First-principles data

[r²SCAN] monoclinic Al7GaN8 (Cm), chromium on the aluminum site (CrAl), ordered compound, not a random alloy, Wyckoff site 4b, 4 × N at d_avg = 1.89 Å: nearest-neighbour Cr–N distance, charge state +3 = 1.75 angstrom, Cr dopant offset from the lattice site at q = +3 = 0.01 angstrom, nearest-neighbour Cr–N distance, charge state +1 = 1.87 angstrom, Cr dopant offset from the lattice site at q = +1 = 0.02 angstrom, nearest-neighbour Cr–N distance, charge state 0 = 1.95 angstrom, Cr dopant offset from the lattice site at q = 0 = 0.06 angstrom
[HSE] InAl7N8 (Cm), Cr on In's site, an ordered alloy: nearest-neighbour Cr–N distance, charge state -1 = 2.03 angstrom, Cr dopant offset from the lattice site at q = -1 = 0.05 angstrom